When the (010) surface of MoSi2C3 [Imm2] (9.7 Å film) is calculated with PET-OMat-S (machine-learned potential), the surface energy is 1.61 J m-2.
When In substituting for V (next to 3 Se and 3 Te) in V2S2SeTe [P3m1] (8.33% In) is calculated with PBE+D3(BJ), the lattice parameter a is 3.288 Å, the c-axis length is 24.84 Å, the avg. dopant–NN distance (6 neighbors) is 2.838 Å and the ΔV_atom/V_atom is 2.578 %.
We ran DFT-PBE on a (11-20)-oriented surface of hexagonal-diamond germanium (d_slab = 6.1 Å, hydrogen termination) and found that its ionization potential (IP) is 4.97 eV.
When Li5In4 [P-3m1, no. 164] is calculated with DFT (LDA) (remark: doubtful: it includes the strain energy of another functional's geometry), the formation enthalpy is -0.37 eV/atom.
When a sheet of ordered PtTe0.25S0.75Se is calculated with DFT-PBEsol (remark: doubtful: the cell and its end members may not have kept one structure), the mixing energy relative to isostructural PtSSe and PtTeSe sheets is -5.135 meV/atom.
We ran DFT-PBEsol on the (110) surface of β-LiPb [Pm-3m] (14.9 Å film) and found that its workfunction is 3.62 eV.
We ran DFT-PBEsol on a (100)-oriented surface of Si2CGe [Pmn2_1, no. 31] (9.9 Å thick film) and found that its ionization potential (IP) is 4.90 eV.
We ran DFT-PBEsol on AlGa5P3As3 [Cm] and found that its computed E_gap is 1.04 eV.